First-principles data

TlAlSiO4 (P21/c) was studied in r²SCAN, where its density equals 5.10 g/cm³, its energy above competing phases equals -36 meV/atom and its cohesive energy equals 5.80 eV/atom. Within PBEsol, tetragonal Sc2In3 (P4/m) is found to have a density of 6.59 g/cm³, an energy above competing phases of 13 meV/atom and a states at Fermi level of 0.76 per eV per atom.